Formula, System, Theory, Remark, Result
α-cristobalite SiO2(101) with 4.9 single silanols per nm², "etch step (*O)2GeF2 + H2O(g) → (*O)GeF2(OH) + *OH (H2O breaking the Ge-O back bond; once the site has reacted with 1 HF; Ge in place of the reacting Si atom), 1.63 nm² cell", rev-vdW-DF2//r2SCAN+rVV10, r2SCAN+rVV10 missed its lab check on barriers, "activation barrier relative to the adsorbed reactants 0.60 eV; ΔE‡ measured from the separated reactants 0.11 eV; ΔE‡_rev 0.16 eV; Ea,overall (largest value of later-state energy minus earlier-state energy) 0.60 eV"
"Si(100)-(2×1), with one H on each dimer atom", "reaction Si-H* + RuO4 → Si-(RuO4·H)*, 1.18 nm² cell", HSE06-D3(BJ)//r2SCAN+rVV10, "r2SCAN+rVV10 missed its lab check on barriers; a lower path may exist; a lower, reacted state exists; an electron probably moves on adsorption", activation energy from the adsorbed state 0.12 eV
bare Si(001)-2×1 surface, "reaction Si3H8(g) → SiH(SiH3)2* + H* (dissociative adsorption) at neighbouring atoms of two dimers in one row (bare Ge and bare Ge), 2.36 nm² cell", r2SCAN+rVV10, "this method missed its lab check on barriers; a state with two lone dangling bonds may have a lower, spin-polarized form", activation barrier relative to the adsorbed state 0.54 eV; apparent barrier referenced to separated reactants -0.17 eV; backward reaction barrier 1.79 eV; overall kinetic barrier (largest cumulative energy climb between any state and a later one) 0.54 eV